Calculated properties

Si(100)-(2×1):H with one H per dimer atom, reaction SiCl4 → SiCl3* + Cl* (opening one of the surface's Si-Si bonds), at a gas pressure of 10 Pa, in a 1.18 nm² simulation cell by transition-state theory on r2SCAN+rVV10 (remark: this method missed its lab check on sticking probabilities; other bonds change too; with estimated vibrations) -> log10 of the prefactor of the reaction from the adsorbed state in s⁻¹ (250 °C) 12.0, log10 of the rate constant of the reaction from the adsorbed state in s⁻¹ (250 °C) -8.2
amorphous SiO₂ with 4.1 OH/nm², dimethylbis(methylcyclopentadienyl)hafnium adsorbed on a full inhibitor layer of (dimethylamino)trimethylsilane (bound by SiMe3(NMe2) + H* → SiC3H9* + C2H7N; 2.8 per nm²), supercell area of 1.45 nm² by transition-state theory on rev-vdW-DF2//r2SCAN+rVV10 (remark: not checked against measurements; one patch of a glass that a learned potential made; the slab has a lower form; with estimated vibrations) -> log10 of the rate constant of molecular desorption in s⁻¹ (150 °C) 12.6
gas-phase reaction GaH2(NHMe) → GaH3 + HN=CH2 by transition-state theory on r2SCAN-D4//PBE0-D3(BJ) (remark: not checked against measurements; the saddle lies below the separated products) -> log10 of the high-pressure rate constant in s⁻¹ (200 °C) -3.4, log10 of the high-pressure rate constant in s⁻¹ (300 °C) -0.5, log10 of the high-pressure rate constant in s⁻¹ (400 °C) 1.5
gaseous SiCl3(CHCH2CH3) by ωB97M-V//ωB97X-D3(BJ) -> ground-state spin multiplicity 2
polar orthorhombic (Pca21) HfO2 with Sc on 12.5% of the cation sites and Ta on 12.5% of the cation sites, stress-free, one quasi-random Hf24Sc4Ta4O64 cell by r2SCAN+rVV10 (remark: not checked against measurements) -> lattice constant a 5.214 Å, lattice constant b 4.993 Å, lattice constant c 5.026 Å
CH₃N(CH₃)CH₂C(CH₃)(O)O* dissociation to CH₃N(CH₃)CH₂C(CH₃)O* + O* at the (111) surface of copper by harmonic transition-state theory on rev-vdW-DF2 (remark: this method missed its lab check on barriers) -> log10 of the forward rate constant in s⁻¹ (200 °C) 10.0, log10 of the forward rate constant in s⁻¹ (300 °C) 10.6, log10 of the forward rate constant in s⁻¹ (400 °C) 11.0
gaseous GaMe3(PH3), name: trimethyl(phosphine)gallium by B2GP-PLYP-D3(BJ)//ωB97X-D3(BJ) (remark: not checked against measurements) -> vertical ionization energy 8.94 eV, adiabatic ionization energy 7.90 eV
Ti(CH₃)Cl₃* dissociation to TiCl₃* and CH₃* on the silicon-terminated (021) surface of C49-phase TiSi₂ (a < c < b setting) by optB88-vdW//rev-vdW-DF2 (remark: the same calculation in rev-vdW-DF2 missed its lab check; DFT didn't follow the whole path) -> activation barrier from the adsorbed reactant 0.53 eV, energy of the transition state relative to the gas-phase reactant -0.04 eV
Nb₂O₅ (amorphous), reaction Nb-O + H2O → Nb-OH + H-O of one molecule with one Nb-O bond, at the saddle point for breaking a typical 2 Å bond between the Nb under attack (6 O neighbors) and the leaving O (2 Nb neighbors, bond angle 163°) by r2SCAN+rVV10 (remark: a learned potential made the glass; other bonds change too; the attacked bond doesn't fully break) -> Bader charge of the attacked Nb 2.86 e, Bader charge of the leaving O -1.27 e, Bader charge of the molecule's O -1.26 e, Bader charge of the transferred H 0.65 e
gas-phase reaction CoBr → Co + Br by a collision-limit estimate on PBE0-D3(BJ) (remark: not checked against measurements) -> log10 of an upper bound on the high-pressure rate constant in s⁻¹ (200 °C) -18.4, log10 of an upper bound on the high-pressure rate constant in s⁻¹ (300 °C) -12.6, log10 of an upper bound on the high-pressure rate constant in s⁻¹ (400 °C) -8.5
gas-phase dissociative electron attachment e⁻ + CuH(hfac) → CuH + hfac⁻, hfac: hexafluoroacetylacetonato by r2SCAN-D4//ωB97X-D3(BJ) (remark: not checked against measurements) -> thermochemical threshold energy at 0 K -0.89 eV
monoclinic Hf₀.₅Zr₀.₅O₂, space group P21/c, doped with barium (3.12% of cation sites) and containing 1.56% compensating oxygen vacancies, polar-phase (001) in-plane lattice, ε∥ = +2%, this phase in its lowest-energy epitaxial orientation, single quasirandom Zr₁₆Hf₁₅BaO₆₃ supercell by DFT-PBEsol (remark: not checked against measurements) -> theoretical band gap (counting any defect levels) 3.73 eV
third transition state in the aqueous oxidation of the Si-Ge bond of SiH2(OH)-Ge(SiH3)3 (a cluster model of SiGe) by H2O2, 3 further explicit waters, etchant at 1 mol/L, multistep oxidation; at this point: Ge-O forms, Si-Ge breaks, O-O breaks and 2 H transfers by B3LYP-D4/C-PCM -> Si-Ge distance (bond to the leaving group) 2.554 Å, magnitude of the imaginary frequency 436 cm-1
amorphous In-Ga-Zn-O (In:Ga:Zn = 1:1:4), O atom (bonded to 3 Zn; 2.98 Å from the defect) at an O vacancy holding one H (charge -1; as H on metal; the missing O was bonded to 4 Zn; nearest metals Zn at 1.1 Å, Zn at 1.6 Å, Zn at 2.2 Å, Zn at 3.2 Å and Zn at 3.3 Å) by LAK on r2SCAN geometries (remark: such values missed their lab check; a learned potential made the glass; metals trap two of the electrons, and in HSE06 such forms are almost never as stable as charge +1; includes a lasting rearrangement of the glass) -> quadrupole coupling C_Q of ¹⁷O 4.03 MHz
monoclinic hafnium oxide, complex of silicon incorporated on the hafnium sublattice and aluminum incorporated on the hafnium sublattice, charge -1, atom: Al with 6 O at 1.85 to 2.01 Å, part of the defect by HSE06 ΔSCF on r2SCAN geometries (remark: such values missed their lab check, which had only other elements) -> core-level Al 2p binding-energy shift (relative to Al on Hf's site at charge -1) -0.20 eV
W substituting for Si at the coincidence interface of tetragonal WSi2(110) with Si-terminated 3C-SiC(111), substituting on the most open Si site, one antisite atom per 0.71 nm², matched at 4:9 surface cells, rotated by 0.2°, SiC strained by -1.7% and -2.5% by DFT-r2SCAN (remark: not checked against measurements; an idealized interface, with no sites tried inside the SiC) -> segregation energy from a substitutional site in bulk WSi2 (negative if bound) -3.27 eV
niobium in Im3̄m, cubic, substitutional In on the Nb site at the maximum of the generalized stacking fault energy (GSFE) curve for 1/2[11̄1] slip on the (110) plane by DFT-r2SCAN (remark: not checked against measurements) -> segregation energy (on the site nearest the fault plane, negative if bound) 0.089 eV, change in the fault energy per 1% of sites (estimated for a dilute random solution) 15.1 mJ/m²
gas-phase protolysis Ru(C2H5)Cp(CO)2 + CH3OH → Ru(CH3O)Cp(CO)2 + C2H6 by PW6B95-D3(BJ)//ωB97X-D3(BJ) (remark: the same calculation in ωB97M-V missed its lab check on activation energies) -> activation enthalpy at 298 K (from separated reactants, singlet path) 204.5 kJ/mol
the gas-phase oxygen transfer CuCl + N2O → CuOCl + N2 by PW6B95-D3(BJ)//ωB97X-D3(BJ) (remark: the same calculation in ωB97M-V missed its lab check on activation energies) -> transition-state enthalpy at 298 K (relative to the separated reactants, triplet path, step 1 of 2) 164.5 kJ/mol
ZB indium phosphide, tantalum incorporated on the indium sublattice, q = +2, n_def = 1 × 10²⁰ cm⁻³, no scattering by free carriers by HSE06 (partly with r2SCAN force constants) + T-matrix and Boltzmann transport (remark: the same calculation in r2SCAN missed its lab check on dopants that give free carriers; the defect's scattering is probably a little low; from a small supercell, whose images affect the defect strongly) -> mean phonon-defect scattering rate from the force-constant change alone (0.5 THz) 0.049 ns⁻¹, mean phonon-defect scattering rate from the force-constant change alone (1 THz) 1.4 ns⁻¹, mean phonon-defect scattering rate from the force-constant change alone (1.5 THz) 17 ns⁻¹, mean phonon-defect scattering rate from the force-constant change alone (2 THz) 52 ns⁻¹, mean phonon-defect scattering rate from the force-constant change alone (3 THz) 72 ns⁻¹
ZrNi₂Si₂ in I4/mmm, tetragonal by r2SCAN with spin–orbit coupling (remark: not checked against measurements) -> ballistic conductance per area (across the (001) plane) 0.904 ×10¹⁵ S/m², ballistic conductance per area (across the (100) plane) 0.699 ×10¹⁵ S/m², ballistic conductance per area (across the (110) plane) 0.671 ×10¹⁵ S/m², ballistic conductance per area (across the (101) plane) 0.747 ×10¹⁵ S/m², ballistic conductance per area (across the (111) plane) 0.682 ×10¹⁵ S/m², ballistic conductance per area (mean over all planes) 0.773 ×10¹⁵ S/m²
reaction Ir(MeCp)(chd)(g) + 41/3 O2(g) → Ir(s) + 12 CO2(g) + 25/6 H2(g) + 10/3 H2O(g), chd: 1,3-cyclohexadiene by ωB97M-V with measured sublimation enthalpies (remark: this method missed its lab check) -> reaction enthalpy at 298 K -58.11 eV
gas-phase dissociative electron attachment e⁻ + SiMe2(OMe)2 → SiMe2(OMe) + OCH3⁻ by ωB97M-V//ωB97X-D3(BJ) (remark: not checked against measurements) -> thermochemical threshold energy at 0 K 3.76 eV
the gas-phase reaction AlH2(OMe) → AlH2 + OMe by ωB97M(2)//PBE0-D3(BJ) (remark: not checked against measurements) -> bond dissociation enthalpy at 298 K 484.8 kJ/mol
adsorbate-free α-Al₂O₃(0001), ordered monolayer of the phosphonic acid C18H39O3P (R-PO(OH)2 → RPO3H* + H*, R = octadecyl, H* on a surface anion), grafting density 2.56 molecules/nm², 1 per simulation cell by rev-vdW-DF2 (remark: not checked against measurements; protons moved, so the layer isn't quite the equation's product; includes a rearrangement of the surface) -> reaction energy per molecule (from the uncoated surface and the gas, negative if favourable) -5.65 eV, reaction energy per area (from the uncoated surface and the gas, negative if favourable) -14.4 eV/nm²
LiCo₆Ge₆ in P6/mmm, hexagonal, r2SCAN-relaxed structure by LAK + Boltzmann transport with a constant mean free path (remark: the same calculation in r2SCAN missed its lab check; the mean Hall coefficient's sign depends on the scattering that is assumed; so anisotropic that a polycrystal's value can lie far from the mean) -> ordinary weak-field Hall coefficient at 295 K (negative if electron-like) (field along a) 1.04 ×10⁻¹⁰ m³/C, ordinary weak-field Hall coefficient at 295 K (negative if electron-like) (field along c) -1.53 ×10⁻¹⁰ m³/C, ordinary weak-field Hall coefficient at 295 K (negative if electron-like) (averaged over directions) 0.183 ×10⁻¹⁰ m³/C
phosphorus–iron neutral-atom pair in isolation, collision: head-on, energy: CM frame, electronic state: lowest found by scalar-relativistic LDA (remark: not checked against measurements) -> distance of closest approach (at 1 eV) 1.484 Å, distance of closest approach (at 3 eV) 1.427 Å, distance of closest approach (at 10 eV) 1.297 Å, distance of closest approach (at 30 eV) 1.106 Å, distance of closest approach (at 100 eV) 0.877 Å, distance of closest approach (at 300 eV) 0.678 Å
gas-phase reaction Al(CH3CH(CH2)CH3)2(Me-amd) → Al(CH3CH(CH2)CH2)(Me-amd) + CH3CH(CH3)CH3, Me-amd: N,N'-dimethylacetamidinate by r2SCAN+rVV10//PBE0-D3(BJ) (remark: the same calculation in ωB97M-V missed its lab check on main-group barriers) -> activation enthalpy at 298 K (one step) 221.1 kJ/mol
gas-phase dissociative ionization e⁻ + Sn(iPr)(NMe2)2 → Sn(NMe2)2 + iPr⁺ + 2 e⁻ by B2GP-PLYP-D3(BJ)//ωB97X-D3(BJ) (remark: not checked against measurements) -> thermochemical threshold energy at 0 K 7.91 eV
SnO₂ (P42/mnm) doped on the Sn site at an atomic ratio W/(W + Sn) = 3.12% (8.6×10²⁰ cm⁻³), periodically repeated neutral dopants, lattice constants fixed at the undoped r2SCAN values, no SOC by LAK on r2SCAN geometries (remark: not checked against measurements) -> band velocity relative to the undoped band's (corrected for the array's band folding, at the Fermi surface) 0.98, spectral weight kept by the unfolded band (at the Fermi surface) 96 %, share of the band on W (at the Fermi surface) 1.5 %, share of the band on the replaced atom before doping (at the Fermi surface) 1.8 %
amorphous In-Zn oxide (In:Zn = 1:2), O atom (bonded to 1 In and 3 Zn; 3.96 Å from the defect) at an O vacancy holding two H (charge +2; as one H on metal and a hydroxyl; the missing O was bonded to 2 In and 2 Zn; nearest metals Zn at 1.9 Å, In at 2.0 Å, In at 2.3 Å, Zn at 3.0 Å and Zn at 3.5 Å) by DFT-r2SCAN (remark: not checked against measurements; a learned potential made the glass; without the cell's charged background, about 0.2 eV higher per unit of positive charge; with the core hole its sign may differ) -> initial-state O 1s binding-energy shift (relative to its element's mean in the defect-free film) -0.02 eV, initial-state O 1s binding-energy shift (relative to the same atom without the defect) 0.25 eV
reaction Rh(acac)(cod)* → Rh(cod)* + acac* on Rh(111) precovered with 3.8 NH per nm², 1.57 nm² cell, acac: acetylacetonate, cod: 1,5-cyclooctadiene by RPBE//rev-vdW-DF2 (remark: DFT didn't follow the whole path; the reactant is unbound in this method, so this means little) -> activation barrier from the adsorbed reactant 0.35 eV